Task: estimate the r²SCAN+U result for CoPt2O6 (space group P-31m).
Answer: mean vibrational frequency 385 cm-1, Debye characteristic temperature from the first moment of the phonon spectrum 738 K, maximum phonon gap 102 cm-1, zero-point energy (ZPE) 71.5 meV per atom and mass-specific isochoric heat capacity at 298 K 0.303 J g⁻¹ K⁻¹

Task: estimate the DFT (r2SCAN) result for Ca2MgO3 (space group P-3m1) (at 300 K).
Answer: phonon frequency below which 50% of the heat is carried for a grain size of 100 nm 187 cm-1 and phonon frequency below which 90% of the heat is carried for a grain size of 100 nm 334 cm-1

Q: What does r²SCAN+U give for ZnMo2O4 (space group Fd-3m)?
A: The maximum phonon frequency is 650 cm-1, the maximum longitudinal phonon frequency at the Gamma point is 632 cm-1, the mean vibrational frequency is 351 cm-1, the Debye characteristic temperature from the first moment of the phonon spectrum is 674 K, the maximum phonon gap is 101 cm-1 and the zero-point energy (ZPE) is 65.3 meV per atom.

Q: What does HSE06 + spin-orbit coupling give for mobile electrons in C14H16N2O8Zn (space group P-1)?
A: The Seebeck coefficient at 600 K and a carrier concentration of 1e+18 cm⁻³ is -676 uV/K, the Seebeck coefficient at 600 K and a carrier concentration of 1e+19 cm⁻³ is -478 uV/K, the Seebeck coefficient at 600 K and a carrier concentration of 1e+20 cm⁻³ is -280 uV/K and the Seebeck coefficient at 600 K and a carrier concentration of 1e+21 cm⁻³ is -84 uV/K.